Calculated properties

Li8Nb2O9 in P-1, interstitial H / r2SCAN with HSE06 band edges / transition level (1+/1-) above E_v 3.39 eV / transition level (1+/1-) below E_c 1.55 eV
monoclinic ZrO2 in P21/c, Ta on Zr's site next to interstitial O / PBE0 (remark: Ta_Zr–O_i(+1) is lower with its parts further apart) / double donor level (2+/1+) above E_v 1.38 eV / transition level (1+/1-) above E_v 2.53 eV
cubic ordered Mg₀.₇₅Zn₀.₂₅Te in P4̄3m, interstitial tellurium (Teᵢ) / HSE06 hybrid DFT / double donor level (2+/1+) above E_v 0.10 eV / double donor level (2+/1+) below E_c 2.72 eV / donor level (1+/0) above E_v 0.30 eV / donor ionization energy (1+/0) 2.52 eV / transition level (0/2-) above E_v 2.28 eV / transition level (0/2-) below E_c 0.54 eV
rhombohedral Ag3 F6 Na3 O6 W2 in R3̄, nickel atom occupying a tungsten lattice site (Ni_W) / HSE06 hybrid DFT / triple acceptor level (2-/3-) above E_v 2.42 eV / triple acceptor level (2-/3-) below E_c 1.60 eV / transition level (3-/4-) above E_v 3.51 eV / transition level (3-/4-) below E_c 0.51 eV
orthorhombic Al1 O6 Y3 in Cmc2₁, chlorine atom occupying an oxygen lattice site (Cl_O), site 4a at 0 0.45 0.71 / HSE06 hybrid DFT (remark: further charges may be stable) / transition level (1+/1-) above E_v 5.16 eV / transition level (1+/1-) below E_c 0.92 eV
BaY2Te4 in Pnma, interstitial Te / r2SCAN+rVV10 with HSE06 band edges (remark: further charges may be stable) / transition level (0/2-) above E_v 1.27 eV / transition level (0/2-) below E_c 0.14 eV
rhombohedral Al1 Ga1 Se6 Zn3 in R3, interstitial hydrogen (Hᵢ) / HSE06 hybrid DFT / transition level (1+/1-) above E_v 1.71 eV / transition level (1+/1-) below E_c 0.88 eV
orthorhombic Be1 Te2 Zn1 in Pmn2₁, aluminum atom occupying a beryllium lattice site (Al_Be) / HSE06 hybrid DFT / transition level (1+/1-) above E_v 1.93 eV / transition level (1+/1-) below E_c 0.64 eV
breyite (calcium metasilicate), interstitial calcium (Caᵢ) / HSE06 hybrid DFT (remark: further charges may be stable) / double donor level (2+/1+) above E_v 5.01 eV / double donor level (2+/1+) below E_c 1.60 eV / donor level (1+/0) above E_v 6.13 eV / donor ionization energy (1+/0) 0.48 eV
YBO2Se in Cmc21, Si on B's site / HSE06 hybrid DFT / donor level (1+/0) above E_v 1.63 eV / donor ionization energy (1+/0) 1.65 eV / acceptor ionization energy (0/1-) 1.64 eV / acceptor level (0/1-) below E_c 1.64 eV
monoclinic hafnium oxide, calcium–nitrogen defect pair (Ca_Hf–N_O) / PBE0 (remark: the host may rearrange around Ca_Hf–N_O(+5); Ca_Hf–N_O(+5) may not be converged; the host may rearrange around Ca_Hf–N_O(+4); Ca_Hf–N_O(+4) may not be converged) / transition level (5+/4+) above E_v 0.55 eV
hexagonal Cu1 S7 Sn1 Tb3 in P6₃, magnesium atom occupying a terbium lattice site (Mg_Tb) / HSE06 hybrid DFT (remark: further charges may be stable; 4f levels left out) / donor level (1+/0) above E_v 0.18 eV / donor ionization energy (1+/0) 2.39 eV / acceptor ionization energy (0/1-) 0.64 eV / acceptor level (0/1-) below E_c 1.92 eV
trigonal silicon carbide in P3m1, silicon vacancy defect (Vac_Si), site 1b at 1/3 2/3 0.2 / r2SCAN with HSE06 band edges / double donor level (2+/1+) above E_v 1.37 eV / double donor level (2+/1+) below E_c 1.26 eV / double acceptor level (1-/2-) above E_v 2.52 eV / double acceptor level (1-/2-) below E_c 0.11 eV
orthorhombic As3 Ga5 S3 in Pmm2, sulfur on the gallium site (S_Ga), site 2h at 0.5 0.17 0.5 / HSE06 hybrid DFT (remark: further charges may be stable) / donor level (1+/0) above E_v 0.59 eV / donor ionization energy (1+/0) 1.12 eV / acceptor ionization energy (0/1-) 0.64 eV / acceptor level (0/1-) below E_c 1.07 eV / transition level (1-/3-) above E_v 1.65 eV / transition level (1-/3-) below E_c 0.06 eV
orthorhombic Ga1 S3 Y1 in Ama2, magnesium atom occupying an yttrium lattice site (Mg_Y) / HSE06 hybrid DFT / transition level (1+/1-) above E_v 0.54 eV / transition level (1+/1-) below E_c 2.31 eV
h-boron nitride, aluminum–boron defect pair (Al_B–B_N) / HSE06 hybrid DFT / double donor level (2+/1+) above E_v 0.88 eV / double donor level (2+/1+) below E_c 4.67 eV / donor level (1+/0) above E_v 1.63 eV / donor ionization energy (1+/0) 3.92 eV / acceptor ionization energy (0/1-) 3.47 eV / acceptor level (0/1-) below E_c 2.09 eV